Calculations on AlGaAs2/GaAs (cation first, ε = −1.2% in GaAs) with LDA (remark: positive if it keeps its carrier in the second material) yield a valence band offset of 0.274 eV and a conduction band offset of 0.352 eV.